Ca3SiO5 (P63mc), Cl substituting for O (site 3 of 3), 1 in 20
functional: r2SCAN
substitution energy: 5.1 eV

CoPt, (10-10)-cut slab, thickness ≈ 9 Å, Al substituted for the outermost Pt
functional: HSE06
workfunction: 5.0 eV